Simulation summary

unsupported 6-cation-layer (001) slab cleaved from ferroelectric o-HfO2 (Pca21), polarization along c, per 26 Å² cell: 4 H2O on each side, 1 H⁺ removed from the positive side and added to the negative side / r2SCAN+rVV10 (remark: not checked against measurements) / E_surf (mean of both faces, relative to the crystal and free H2O at 0 K) -1.08 J m-2 / formation energy relative to monoclinic P21/c bulk and gas-phase H2O at 0 K -248.8 meV per cation / bulk energy difference ΔE, parent phase minus monoclinic (P21/c) phase 44.8 meV per cation